Simulation summary

formula & case & method & remark & energy with respect to 0.5 SrTiO$_3$ + 0.5 LaScO$_3$ in their perovskite phases [meV per formula unit] \\
\hline
SrTiO$_3$–LaScO$_3$ perovskite superlattice with (111) orientation & 2:2 cation layers per repeat, no external stress & DFT (PBEsol) & not checked against measurements & 33.6 \\
perovskite cell of 8 SrTiO$_3$ units with co-substitution of 4 Sr by La and 4 Ti by Sc & one special quasirandom structure, stress-free & HSE06 on r2SCAN+rVV10 geometries & not checked against measurements & 67.4 \\